Calculated properties

Task: estimate the r2SCAN+rVV10 result for SiH2(NHtBu)2 adsorbed on bare Ge(100), with buckled dimers (p(2×2)) (coverage 0.39 × 10¹⁴ cm⁻², molecular state).
Answer: shortest bond from adsorbate N to surface Ge 2.18 Å, largest change in Si-N bond length on adsorption 0.110 Å, largest change in C-N bond length on adsorption 0.066 Å and largest change in Si-H bond length on adsorption -0.016 Å